Calculated properties

Compound; Space group; Case; Functional; Remark; γ_surf [J m⁻²]; measured
cubic ReO3; -; (100) surface plane; r2SCAN meta-GGA; -; 0.94; -
K2Pd3As; P63/mmc; (0001) surface; r2SCAN meta-GGA; -; 0.25; -
La2Ni2In; Cmmm; (010) surface plane, spin-paired calculation; r2SCAN meta-GGA; -; 1.01; -
KAuS; Cmcm; (011) surface plane; r2SCAN+rVV10; -; 0.42; -
CsPtGe2Sb; I4mm; (001) surface plane, same facet, different termination; r2SCAN+rVV10; -; 0.52; -
NaRh2ZnSb; I4/mmm; (001) surface plane; r2SCAN+rVV10; -; 0.36; -
YWN3; R3c; (11-20) surface plane; r2SCAN meta-GGA; -; 1.48; -
Pd3Sb2Se2; P-3m1; (0001) surface plane; r2SCAN meta-GGA; -; 0.15; -
BiTeI; P3m1; (11-20) surface plane; r2SCAN+rVV10; -; 0.47; -
CuZnS2; P3m1; (11-21) surface plane; r2SCAN meta-GGA; -; 0.56; -
CsAsO2; Pbcm; (100) surface plane; r2SCAN+rVV10; -; 0.15; -
La2PtAu; Fm-3m; (331) surface plane; r2SCAN+rVV10; -; 1.04; -
Ta2O3F4; Cmcm; (100) surface plane; r2SCAN+rVV10; -; 0.24; -
La2Co; Pnnm; (001) surface plane, spin-paired calculation; DFT (PBE); -; 0.81; -
AcRu2B2; Fddd; (101) surface plane; DFT (PBE); -; 1.52; -
LiRu2Al3; Cmmm; (110) surface plane; r2SCAN+rVV10; -; 1.72; -
Mg2BeF6; P-31m; (10-12) surface plane, same facet, different termination; r2SCAN meta-GGA; may be polar; 0.89; -
ThNi2B2C; I4/mmm; (114) surface plane, spin-paired calculation; r2SCAN meta-GGA; -; 1.78; -
CuH; P63mc; (0001) surface; r2SCAN+rVV10; may be polar; 0.74; -
LaCrSe3; Pnma; (001) surface plane; r2SCAN+rVV10; -; 0.89; -
WC; Fm-3m; (100) surface; r2SCAN+rVV10; -; 1.28; WC (P-6m2): mean surface energy 2.8 J/m²
CsTaNbS4; Cmm2; (010) surface plane, same facet, different termination; r2SCAN meta-GGA; -; 0.61; -
CsPd3Tl2; P-3m1; (0001) surface plane; r2SCAN+rVV10; -; 0.44; -
Cs2PdBr4; I4/mmm; (101) surface plane; r2SCAN+rVV10; -; 0.14; -